compound  space group  system  theory  result
ScPtZn(001)  Cmcm, no. 63  top layer Zn, then ScPt  DFT-r2SCAN  workfunction 4.1 eV
calcium magnesium nitride (CaMg2N2)  P-3m1, no. 164  neutral v_Mg defect, Mg-rich limit  DFT-r2SCAN  formation energy before relaxation 5.56 eV; change in net magnetisation 1.8 Bohr magnetons
HgCdTeSe  R3m, no. 160  Li_Hg defect, in the growth limit that most favours this defect  r²SCAN+rVV10 with HSE06 band edges  formation energy for E_F in the middle of the band gap 0.31 eV
NdPtGa(101)  Pnma, no. 62  top layer NdPt, then Nd  DFT-r2SCAN  E_surf 1.0 J/m²
diamond-cubic germanium  -  (Al_Ge–Sb_Ge) defect complex  DFT-HSE06  binding energy (Al_Ge′ + Sb_Ge• ⇌ (Al_Ge-Sb_Ge)×, positive = bound) 0.43 eV
pyrite-type MgSe2  Pa-3, no. 205  v_Se defect, in the growth limit that most favours this defect  r²SCAN with HSE06 band edges  defect formation energy ΔH_D,q (q = 0, E_F = E_V) 1.28 eV; defect formation energy ΔH_D,q (q = -1, E_F = E_V) 3.38 eV; defect formation energy ΔH_D,q (q = -2, E_F = E_V) 5.49 eV
Heusler AgAuZn2(111)  -  top layer Zn, then Au  DFT-r2SCAN  workfunction 4.3 eV
C7H7NO5U  P-1  (01-2) surface, ending in H (out of O2H3) over O2H2 (out of O2H3) and C, from the bulk band edges  r²SCAN+rVV10  ionization energy 6.7 eV